First-principles data

Crystal	System	Theory	Remark	Result
β-Si3N4(0001) bearing 6.0 NH2 groups and 6.0 NH groups per nm²	reaction N-H* + NiCp2 → N-Ni(C5H5)* + CpH (first ligand exchange), 1.50 nm² cell	r2SCAN+rVV10	-	ΔZPE‡ (transition state minus adsorbed state) -0.13 eV; ΔE_ZPE of the TS with respect to the separated reactants -0.11 eV; zero-point vibrational contribution to ΔE_ads in the pre-reaction state 0.02 eV
low-cristobalite SiO2(101) carrying 4.9 single (Q³) SiOH groups per 100 Å²	reaction O-H* + Ti(OtBu)4 → O-Ti(OtBu)3* + tBuOH (first ligand exchange), 1.63 nm² cell	r2SCAN+rVV10	-	zero-point correction to the barrier height measured from the adsorbed reactants -0.09 eV; change in zero-point energy from the separated reactants to the transition state -0.09 eV; ΔZPE_ads (pre-reaction state) 0.00 eV; zero-point energy correction to the reaction energy (separated reactants to separated products) 0.02 eV
a-Si2N2O slab carrying 1.7 NH2, 3.4 OH and 3.4 NH per nm² of surface	etch step (*NH)2(*O)SiF + HCl(g) → (*NH)2SiClF + *OH (HCl breaking the Si-O back bond), at the Si that starts bonded to F at 1.59, O at 1.64, N at 1.69 and N at 1.71 Å, whose 1.64 Å bond breaks, 1.18 nm² cell	r2SCAN+rVV10	a proton is already shared or passed in the adsorbed state; one patch of a glass that a learned potential made; one site of one small amorphous model; the surface is metastable, as it has a lower form	ΔZPE‡ (relative to the adsorbed state) -0.01 eV; vibrational zero-point correction to ΔE_ads of the unreacted molecule 0.13 eV
Ge(001)-(2×1) with no spectator adsorbates around the reaction site	reaction BCl* → B* + Cl* (decomposition of an adsorbed fragment; the group's Cl moves to a surface Ge atom that is bonded to its site) bridging neighbouring atoms of two dimers in one row (Ge and Ge), 2.56 nm² cell	r2SCAN+rVV10	the reference surface relaxed to a lower form; the surface rearranged as it relaxed	ΔZPE‡ -0.03 eV; zero-point energy correction to the reaction energy -0.01 eV
(2×1) Si0.5Ge0.5(100) with one hydrogen atom chemisorbed on each atom of the surface dimers	etch step (*Si)SiH3 + *Ge-H → *Si-*Ge + SiH4(g) (SiH4 leaving, with a neighbour's H; once the site has reacted with 2 H2), at the Si that starts bonded to H at 1.48, H at 1.49, H at 1.49 and Si at 2.35 Å, whose 2.35 Å bond breaks, 1.22 nm² cell	r2SCAN+rVV10	one random arrangement of the alloy	zero-point energy correction to the activation energy -0.10 eV
rutile-type SnO2(110) fluorinated to 4.7 terminal F and 4.7 bridging F per square nanometer	etch step *SnF + *O + HF(g) + H2O(g) → *SnF-F + *O-H + H2O(g), where F is shared with Sn and Sn (HF splitting its H-F bond over SnF and O, with H2O as the proton's relay), 1.29 nm² cell	r2SCAN+rVV10	sensitive to the slab's thickness; the saddle covers only a later part of the step	ZPE correction to the activation energy (from the start of the reaction path) 0.02 eV; ZPVE correction to the saddle-point energy relative to isolated reactants 0.22 eV
bare m-HfO2(-111)	reaction AlCl3 → AlCl2* + Cl* (dissociative adsorption), 1.31 nm² cell	r2SCAN+rVV10	the saddle covers only a later part of the step	zero-point correction to the barrier height measured from the adsorbed reactants 0.00 eV; change in zero-point energy from the separated reactants to the transition state 0.04 eV
bare α-Al2O3(1-102)	etch step *Al + *OH + HCl(g) → *Al-Cl + H2O(g) (HCl turning OH into H2O; once the site has reacted with 1 HCl), 1.22 nm² cell	r2SCAN+rVV10	the saddle covers only a later part of the step	ΔZPE‡ (relative to the adsorbed state) -0.05 eV; ΔE_ZPE of the transition state vs. separated reactants 0.01 eV
Ru(10-10) at a terrace loading of 1.1 F/nm²	etch step *RuO + *F → RuOF(g) (the Ru is an adatom, and takes F from the terrace), 0.92 nm² cell	r2SCAN+rVV10	its electronic state is in doubt; r2SCAN+rVV10's magnetism here may be an artefact	zero-point energy correction to the barrier height -0.01 eV